First-principles data

* C10H10F6O (P-1): HSE06 hybrid DFT calculated direct gap E_g^dir 5.52 eV, bandgap calculated with spin–orbit coupling (SOC) 5.42 eV
* Ag2MgZr2F14 (silver magnesium zirconium fluoride) (C2/m): HSE06 hybrid DFT calculated direct gap E_g^dir 3.06 eV